Simulation summary

At the r²SCAN level, ScRhPtSn (F4̄3m, #216) shows a reflectance (450 nm) of 40 %, a reflectance (550 nm) of 38 %, a reflectance (633 nm) of 40 % and a reflectance (650 nm) of 40 %.
According to r2SCAN+rVV10, CsK₂CeBr₈ (P2/m, #10) has a reflectance (450 nm) of 7 %, a reflectance (550 nm) of 12 %, a reflectance (633 nm) of 17 % and a reflectance (650 nm) of 16 %.
At the r²SCAN level, SrIrAgGe (P4/nmm, #129) shows a reflectance (450 nm) of 42 %, a reflectance (550 nm) of 46 %, a reflectance (633 nm) of 54 % and a reflectance (650 nm) of 56 %.
According to r2SCAN+rVV10, Y4As2TeSe (P2/m) has a reflectance (450 nm) of 28 %, a reflectance (550 nm) of 23 %, a reflectance (633 nm) of 15 % and a reflectance (650 nm) of 13 %.
At the r²SCAN level, WRhPd (Cmcm, #63) shows a reflectance (450 nm) of 58 %, a reflectance (550 nm) of 60 %, a reflectance (633 nm) of 59 % and a reflectance (650 nm) of 59 %.
According to r²SCAN, ordered Ta₀.₂Nb₀.₈Mo (P4/mmm, #123) has a reflectance (450 nm) of 56 %, a reflectance (550 nm) of 53 %, a reflectance (633 nm) of 57 % and a reflectance (650 nm) of 58 %.
At the r²SCAN level, CaCu3Si2 (C2/m) shows a reflectance (450 nm) of 40 %, a reflectance (550 nm) of 48 %, a reflectance (633 nm) of 62 % and a reflectance (650 nm) of 63 %.
At the r²SCAN level, RhZnIn (Cmcm, #63) shows a reflectance (450 nm) of 37 %, a reflectance (550 nm) of 37 %, a reflectance (633 nm) of 52 % and a reflectance (650 nm) of 54 %.
At the r²SCAN level, ZrPtAgIn (F-43m) shows a reflectance (450 nm) of 46 %, a reflectance (550 nm) of 44 %, a reflectance (633 nm) of 47 % and a reflectance (650 nm) of 48 %.
At the r²SCAN level, Ba2YZn6 (P6/mmm) shows a reflectance (450 nm) of 47 %, a reflectance (550 nm) of 61 %, a reflectance (633 nm) of 69 % and a reflectance (650 nm) of 69 %.
At the r²SCAN level, NbAgAu₂ (P4/mmm, #123) shows a reflectance (450 nm) of 46 %, a reflectance (550 nm) of 64 %, a reflectance (633 nm) of 66 % and a reflectance (650 nm) of 66 %.
According to r²SCAN, Sc₂Cu₂Zn₃ (C2/m, #12) has a reflectance (450 nm) of 51 %, a reflectance (550 nm) of 57 %, a reflectance (633 nm) of 60 % and a reflectance (650 nm) of 61 %.